First-principles data

| Compound | System | Method | Remark | (2+/+) CTL above the VBM [eV] | (+/0) CTL above the VBM [eV] | (0/-) CTL above the VBM [eV] |
|---|---|---|---|---|---|---|
| extra Bi atom in organosilicate glass (SiCOH), CH2 bridge fraction 25% | ensemble mean over amorphous models, lowest-energy site in each | r2SCAN | not checked against measurements; the glass is a bond-switching model | 0.45 | 1.89 | 4.29 |